{"compound": "amorphous InGaZnO4", "system": "In atom (bonded to 5 O; 2.87 Å from the defect) at interstitial H (charge +1; as a hydroxyl; nearest metals Ga at 2.5 Å, In at 2.6 Å, In at 2.7 Å, In at 2.9 Å and Ga at 2.9 Å)", "method": "r²SCAN", "remark": "such values missed their lab check, which had only other elements; a learned potential made the glass; includes a lasting rearrangement of the glass", "¹¹⁵In nuclear quadrupole coupling constant (C_Q) [MHz]": -204, "EFG asymmetry parameter η": 0.58}